First-principles data

the gas-phase silylation SiH3Cl + SiH4 → Si2H6 + HCl; r2SCAN-D4//ωB97X-D3(BJ) (remark: not checked against measurements); ΔH of reaction at 298 K: 85.5 kJ mol⁻¹
gas-phase reaction Ni(CO)4 → Ni(CO)3 + CO; rev-vdW-DF2//PBE0-D3(BJ) (remark: the same calculation in ωB97M-V missed its lab check); molar reaction enthalpy at 298 K: 120.8 kJ mol⁻¹
gas-phase reaction AlH2(SH) → AlH + H2S; r2SCAN-D4//PBE0-D3(BJ) (remark: not checked against measurements); enthalpy change of the reaction at 298 K: 252.2 kJ mol⁻¹
the gas-phase ligand exchange NbBr5 + SiH2Cl2 → NbBr4Cl + SiH2BrCl; ωB97M-V//ωB97X-D3(BJ) (remark: not checked against measurements); ΔH of reaction at 298 K: 3.9 kJ mol⁻¹; Gibbs free energy of the products relative to the reactants at 100 °C and 1 bar: -1.2 kJ mol⁻¹; Gibbs free energy of the products relative to the reactants at 200 °C and 1 bar: -2.8 kJ mol⁻¹; Gibbs free energy of the products relative to the reactants at 300 °C and 1 bar: -4.4 kJ mol⁻¹; Gibbs free energy of the products relative to the reactants at 400 °C and 1 bar: -6.0 kJ mol⁻¹
gas-phase reaction TaO(OiPr)3 → TaO(OH)(OiPr)2 + propene; CCSD(T)//PBE0-D3(BJ) (remark: not checked against measurements); enthalpy change of the reaction at 298 K: 71.7 kJ mol⁻¹
gas-phase reaction TaO(NMe2)3 → Ta(O)H(NMe2)2 + MeN=CH2; CCSD(T)//PBE0-D3(BJ) (remark: not checked against measurements); enthalpy change of the reaction at 298 K: 184.1 kJ mol⁻¹
gas-phase reaction SiMe2(OMe)2 → SiHMe2(OMe) + HCHO; PBE0-D3(BJ) (remark: not checked against measurements); enthalpy change of the reaction at 298 K: 209.0 kJ mol⁻¹; ΔS(298 K, 1 bar) for the reaction: 162 J/(mol K)
the gas-phase ligand exchange AlH(CH3)2 + SiH2Cl2 → AlH(CH3)Cl + SiH2ClCH3; r2SCAN-D4//ωB97X-D3(BJ) (remark: not checked against measurements); ΔH of reaction at 298 K: -83.3 kJ mol⁻¹